formula & space group & case & functional & remark & result \\
\hline
Fe2CrEr9Tb9Te6 & No. 189 & - & r2SCAN & - & V/N 26.7 Å³ per atom \\
SrFeVO5 & C2/c & - & r2SCAN+U & - & maximum on-site magnetic moment 3.80 Bohr magnetons; net magnetization 0.00 T; energy gain of the FM state over the most stable alternative spin configuration -164 meV per magnetic atom \\
N3H12NaLiAl7SnF30 & No. 1 & - & HSE06 & - & calculated smallest direct band-gap energy Eg,dir 7.17 eV; mass per unit volume 2.73 g cm⁻³; energy above the convex hull of competing phases 29 meV per atom \\
YMo16O44 & P1 & - & r2SCAN+U & - & elastic shear modulus 27 GPa; modulus of elasticity 65 GPa \\
BAsF6 & No. 1 & - & r2SCAN+rVV10 & - & enthalpy of formation -2.63 eV/atom \\
LuScAl2O6 & Pmc21 & (010) surface & r2SCAN & - & surface energy γ 1.84 J m⁻² \\
Ir3Cr2Ti & No. 63 & - & r2SCAN & - & enthalpy of formation -0.50 eV/atom \\
orthorhombic ZnSnN2 & Pna21 & - & r2SCAN & - & B0 151 GPa \\
Co3MnTa2 & No. 194 & - & r2SCAN+rVV10 & - & B0 181 GPa \\
IrMn2 & No. 141 & - & r2SCAN & - & B0 161 GPa \\
ZrCu3O4 & No. 221 & - & r2SCAN & the magnetic order is undecided & magnetic moment per atom 0.12 μ_B/atom \\
Re3Mo13Ti4S32 & No. 160 & - & r2SCAN & - & maximum on-site magnetic moment 0.71 Bohr magnetons; net magnetization 0.04 T; energy gain of the FM state over the most stable alternative spin configuration 1 meV per magnetic atom \\